Calculated properties

At the rev-vdW-DF2 level, an ordered monolayer of the alkene C12H7F17 (Ge-H* + R-CH=CH2 → Ge-CH2CH2R*, R = 1H,1H,2H,2H-perfluorodecyl) on Ge(111), with one H on each top Ge atom (2.89 molecules per nm², 2 per cell) (remark: this kind of calculation missed its lab check; such tilts were far too large) shows an average chain tilt angle with respect to the surface normal of 43 °.

At the rev-vdW-DF2 level, an ordered monolayer of the sulfonic acid C4H10O3S (R-SO3H → RSO3* + H*, R = butyl, H* on a surface anion) on bare tetragonal SrTiO3(001), TiO2-ended (4.95 molecules per nm², 3 per cell) (remark: this kind of calculation missed its lab check; such tilts were far too large) shows an average chain tilt angle with respect to the surface normal of 21.7 °.

At the rev-vdW-DF2 level, an ordered monolayer of the carboxylic acid C8H8O2 (R-COOH → RCOO* + ½ H2, R = benzyl) on bare Pt(111) (5 molecules per nm², 2 per cell) (remark: this kind of calculation missed its lab check; such tilts were far too large) shows an average chain tilt angle with respect to the surface normal of 38.5 °.

According to rev-vdW-DF2, an ordered monolayer of the sulfonic acid C4H10O3S (R-SO3H → RSO3* + ½ H2, R = butyl) on Ag(111) (clean surface) (3.97 molecules per nm², 2 per cell) (remark: this kind of calculation missed its lab check; such tilts were far too large) has an average chain tilt angle with respect to the surface normal of 44.5 °.

According to rev-vdW-DF2, an ordered monolayer of the phosphonic acid C6H6F9O3P (R-PO(OH)2 → RPO3H* + H*, R = 1H,1H,2H,2H-perfluorohexyl, H* on a surface anion) on bare w-ZnO(101̄0) (2.39 molecules per nm², 2 per cell) (remark: this kind of calculation missed its lab check; such tilts were far too large) has an average chain tilt angle with respect to the surface normal of 62.5 °.

According to rev-vdW-DF2, an ordered monolayer of the phosphonic acid C4H11O3P (R-PO(OH)2 → RPO3H* + H*, R = butyl, H* on a surface anion) on uncovered (110) surface of TiO₂ with the rutile structure (5.23 molecules per nm², 2 per cell) (remark: this kind of calculation missed its lab check; sensitive to the slab's thickness; such tilts were far too large; not every molecule is bonded to the surface; protons moved, so the layer isn't quite the equation's product) has an average chain tilt angle with respect to the surface normal of 22 °.

At the rev-vdW-DF2 level, an ordered monolayer of the phosphonic acid C12H11O3P (R-PO(OH)2 → RPO3H* + ½ H2, R = biphenyl-4-yl) on Rh(111) (clean surface) (4.6 molecules per nm², 2 per cell) (remark: this kind of calculation missed its lab check; such tilts were far too large) shows an average chain tilt angle with respect to the surface normal of 19.5 °.